Task: estimate the r2SCAN molecular dynamics result for the recoil ejection of SiCl from the surface of Si(111), with one H on each top Si atom, then modified (added HCl: 0.9 per nm²) (kick along the outward normal to the group SiCl as a whole, which has 3 Si-Si bonds to the surface and whose Si lies 2.24 Å below the highest atom, 1.15 nm² cell at 0 K, one trajectory after a recoil of 9.623 eV).
Answer: peak force opposing SiCl ejection 4.89 eV/Å, vertical displacement of SiCl at maximum force 1.10 Å, polar ejection angle θ of SiCl at the moment of escape 1 °, lateral kinetic energy of SiCl as it clears the surface 0.00 eV, rotational and vibrational kinetic energy of SiCl on leaving the surface 0.21 eV and slab KE as the SiCl fragment clears the surface 1.41 eV

Task: estimate the PBE0-D3(BJ) result for the gas-phase reaction NbCl2 → NbCl + Cl.
Answer: d(Nb-Cl) to the leaving ligand in the reactant 2.291 Å, total Wiberg-Mayer bond order to the dissociating ligand 0.98, relaxed force constant of the dissociating bond 233 N/m, net Bader charge on the leaving group in the reactant -0.63 e and unrelaxed electronic dissociation energy 486 kJ/mol